Calculated properties

rVV10 predicts that trigonal WVS3Se (space group No. 156) has a DOS near EF (about ±0.4 eV) of 0.270 states/eV per atom, a spin polarization near the Fermi level of -16.64 % and a maximum site-projected spin moment of 0.755 μ_B.
rev-vdW-DF2 gives a neutral Te-on-S antisite in WHfS2Te2 (space group P-6m2) (24-atom cell) a DOS near EF (about ±0.4 eV) of 0.458 states/eV per atom.
PBE+D3(BJ) predicts that trigonal TiSnTe4 (space group No. 156) has a DOS near EF (about ±0.4 eV) of 0.607 states/eV per atom.
r²SCAN gives V_Sn^× (next to 2 Si and 2 Sn) in orthorhombic SiSn (space group No. 40) (supercell size: 48 atoms) a DOS near EF (about ±0.4 eV) of 0.358 states/eV per atom.